Computed values

DFT-HSE06 predicts that orthorhombic MgBe3O4 (Cmc21) has an E (HSE06) of 314 GPa, a shear modulus (HSE06) of 127 GPa, a B (HSE06) of 201 GPa and an E/ρ of 99.7 GPa cm³/g.

DFT-HSE06 predicts that monoclinic Al4GeO8 (P21/c) has an E (HSE06) of 391 GPa, a shear modulus (HSE06) of 157 GPa and a bulk modulus of 258 GPa.

DFT-HSE06 gives monoclinic ThVO3N (C2/m) an E (HSE06) of 147 GPa, a shear modulus (HSE06) of 55 GPa and a bulk modulus of 160 GPa.

DFT-HSE06 gives hexagonal MgBe3GeB3P3O18 (P-6c2) an E (HSE06) of 256 GPa, a shear modulus (HSE06) of 100 GPa, a B (HSE06) of 191 GPa and an E/ρ of 85.3 GPa cm³/g.

DFT-HSE06 predicts that monoclinic KBa2Be2(BC4O12)(CO3)2 (C2) has an E (HSE06) of 54 GPa, a shear modulus of 21 GPa, a bulk modulus of 40 GPa, a lowest shear modulus over all planes and directions of 8.0 GPa and a ratio of minimum linear compressibility to volume compressibility of -15.2 %.

DFT-HSE06 predicts that tetragonal V2SiO6 (P42/mnm) has an E (HSE06) of 416 GPa, a shear modulus of 164.9 GPa and a B (HSE06) of 288 GPa.

DFT-HSE06 predicts that Al3V2O8 (P21) has an E (HSE06) of 327 GPa, a shear modulus (HSE06) of 130 GPa and a bulk modulus of 228 GPa.

DFT-HSE06 gives monoclinic LiMn6O12 (P2/m) an E (HSE06) of 336 GPa, a shear modulus (HSE06) of 135 GPa and a bulk modulus of 217 GPa.

DFT-HSE06 predicts that rhombohedral LiMn3AlO8 (R-3m) has an E (HSE06) of 220 GPa, a shear modulus (HSE06) of 90 GPa, a B (HSE06) of 132 GPa and an E/ρ of 52.3 GPa cm³/g.

DFT-HSE06 gives tetragonal Ba2MnSi2O7I (P4bm) an E (HSE06) of 119 GPa, a shear modulus of 46.4 GPa, a B (HSE06) of 93 GPa and a Poisson's ratio ν (polycrystalline) of 0.287.

DFT-HSE06 gives cubic RaAc2O4 (Fd-3m) an E (HSE06) of 73 GPa, a shear modulus of 27 GPa, a bulk modulus of 83 GPa, a lowest shear modulus over all planes and directions of 19.2 GPa and an amorphous-limit thermal conductivity of 0.53 W m⁻¹ K⁻¹.

DFT-HSE06 gives orthorhombic TiB4O8 (Pnma) an E (HSE06) of 315 GPa, a shear modulus (HSE06) of 128 GPa and a bulk modulus of 197 GPa.